DFT results

Zr-Pb-O glass (cation ratio Zr:Pb = 53:47)
functional: r2SCAN
remark: a learned potential made the glass
ε_s: 22.5

Ga-Si-W-Sn-O glass (cation ratio Ga:Si:W:Sn = 35:30:20:15)
functional: r2SCAN+rVV10
remark: a learned potential made the glass
mass per unit volume: 4.564 g cm⁻³
elastic modulus: 58.9 GPa
average cation coordination number: 4.55
mean nearest-neighbour bond distance: 1.829 Å
formation energy: -2.25 eV/atom

Si22.4B19O29.3N29.3 glass
functional: r2SCAN
remark: a learned potential made the glass
ε_s: 5.20

amorphous Fe71B13Si11P5
functional: r2SCAN
remark: a learned potential made the glass
mass per unit volume: 6.908 g cm⁻³
⟨CN⟩: 12.1
mean nearest-neighbour bond distance: 2.506 Å
formation energy: -0.0718 eV/atom

antimony-selenium glass (42 at.% Sb and 58 at.% Se)
functional: r2SCAN
remark: a learned potential made the glass
ε_s: 28.9

amorphous Zn52Si30Ga12Al6 oxide
functional: r2SCAN
remark: a learned potential made the glass
ε_s: 8.84

arsenic-selenium glass (46 at.% As and 54 at.% Se)
functional: r2SCAN+rVV10
remark: a learned potential made the glass
mass per unit volume: 4.427 g cm⁻³
elastic modulus: 16.7 GPa
⟨CN⟩: 2.46
mean nearest-neighbour bond distance: 2.435 Å
formation energy: -0.0272 eV/atom

germanium-antimony-selenium glass (11 at.% Ge, 29 at.% Sb and 60 at.% Se)
functional: r2SCAN
remark: a learned potential made the glass
ε_s: 18.8

Si-Al-Mg-O glass (cation ratio Si:Al:Mg = 49:34:17)
functional: r2SCAN+rVV10
remark: a learned potential made the glass
mass per unit volume: 2.671 g cm⁻³
elastic modulus: 97.4 GPa
average cation coordination number: 4.26
mean nearest-neighbour bond distance: 1.760 Å
formation energy: -3.05 eV/atom

germanium-antimony-selenium glass (8 at.% Ge, 35 at.% Sb and 57 at.% Se)
functional: r2SCAN with HSE06's shift
remark: a learned potential made the glass
RI at 1550 nm: 3.347

amorphous Sb28Ge20S47Te5
functional: r2SCAN with HSE06's shift
remark: a learned potential made the glass; this method failed a lab check: Tauc gap, between like materials
calculated Tauc gap: 1.04 eV

amorphous Si62Al38 oxide
functional: r2SCAN with HSE06's shift
remark: a learned potential made the glass
calculated Tauc gap: 6.59 eV
RI at 633 nm: 1.504